Task: estimate the PBEsol on HSE06 geometries result for Al on Y's site in cubic Y2O3 (space group Ia-3) (charge -1, spin 1/2, on the Y site with 6 O at a mean 2.28 Å, about C1 symmetry, nucleus: Y with 6 O at 2.22 to 2.38 Å, 3.83 Å from the atom with the most spin) (remark: hardly checked against measurements for such a metal; the orbital term is left out, and may be large; the isotropic part lacks core polarization).
Answer: ⁸⁹Y Fermi contact coupling a_iso -17.5 MHz and anisotropic ⁸⁹Y hyperfine parameter b (A∥ = a + 2b) -1.75 MHz

Task: estimate the r2SCAN on HSE06 geometries result for the V(Al)-Y(Al) complex in AlN (charge -2, spin 1/2, about Cs symmetry, nucleus: Y with 4 N at 2.17 to 2.26 Å, part of the defect, 4.51 Å from the atom with the most spin) (remark: the isotropic part lacks core polarization).
Answer: ⁸⁹Y Fermi contact coupling a_iso 0.42 MHz and anisotropic ⁸⁹Y hyperfine parameter b (A∥ = a + 2b) -0.58 MHz